According to BEEF-vdW, Sc2P (P4/nmm) (on the lattice of Sc2As) has a density of states within about 0.2 eV of the Fermi level of 0.840 states/eV per atom.